compound	symmetry	functional	result
LaYCo2	Amm2	r²SCAN	elastic stiffness C11 94.6 GPa; elastic stiffness C12 38.9 GPa; elastic stiffness C13 35.5 GPa; elastic stiffness C22 93.3 GPa; elastic stiffness C23 43.2 GPa; elastic stiffness C33 40.8 GPa
tetragonal MgMoNi14	No. 123	r²SCAN	average Bader volume per Mg atom 4.7 Å3; average Bader volume per Mo atom 12.9 Å3; average Bader volume per Ni atom 11.4 Å3